{"compound": "TiHf₃C₄", "space_group": "Pmmm", "system": "Mo incorporated on the Ti sublattice, 1 of 4 replaced", "method": "GGA-PBEsol", "lattice constant a [Å]": 3.209, "lattice constant b [Å]": 4.542, "lattice constant c [Å]": 6.416, "mean distance from the doped site to its 6 nearest neighbours [Å]": 2.229, "change in volume per atom [%]": -0.238}
{"compound": "Mg₂CdO₃", "space_group": "Cm", "method": "MACE-MPA-0 (machine-learned potential)", "energy of formation [eV per atom]": -2.20}